{"formula": "HfPdAs", "sg": "P-62m", "xc": "r2SCAN", "r2SCAN superconducting gap anisotropy on the Fermi surface [%]": 46, "clean-limit coherence length (r2SCAN) [nm]": 50, "clean-limit London penetration depth (r2SCAN) [nm]": 98, "r2SCAN product λ⟨ω²⟩ of EPC constant and mean square phonon frequency [meV²]": 121, "ω_ln [meV]": 9.9}